DFT results

With HSE, we obtain for the (Be(Ga) + B(Ga)) complex in gallium nitride (charge 0, spin 1/2, about Cs symmetry, nucleus: N with 1 B at 1.60 Å and 2 Ga at 2.01 Å, with the most spin) a principal ¹⁴N hyperfine value (smallest in size) of -4.46 MHz, a principal ¹⁴N hyperfine value (middle in size) of -5.37 MHz, a principal ¹⁴N hyperfine value (largest in size) of 109 MHz and a core-polarization part of the isotropic ¹⁴N hyperfine coupling of -38.9 MHz.

With HSE, we obtain for the (V(N) + Sc(Al)) complex in aluminum nitride (charge -1, spin 1, about Cs symmetry, nucleus: N with 4 Al at 1.90 to 1.93 Å, 2.95 Å from the atom with the most spin) a principal ¹⁴N hyperfine value (smallest in size) of 11.1 MHz, a principal ¹⁴N hyperfine value (middle in size) of 11.4 MHz, a principal ¹⁴N hyperfine value (largest in size) of 14.5 MHz and a core-polarization part of the isotropic ¹⁴N hyperfine coupling of -0.96 MHz.

With HSE, we obtain for C on B's site next to C on N's site in BN (F-43m) (charge +1, spin 1/2, about Cs symmetry, nucleus: N with 1 C at 1.52 Å and 3 B at 1.58 to 1.60 Å, 2.43 Å from the atom with the most spin) a principal ¹⁴N hyperfine value (smallest in size) of 0.49 MHz, a principal ¹⁴N hyperfine value (middle in size) of 0.60 MHz, a principal ¹⁴N hyperfine value (largest in size) of 6.48 MHz and a core-polarization part of the isotropic ¹⁴N hyperfine coupling of -1.92 MHz.